r2SCAN meta-GGA run on TiNbFe4Sn2 in P4/mmm finished: net moment = 0.00 μB/atom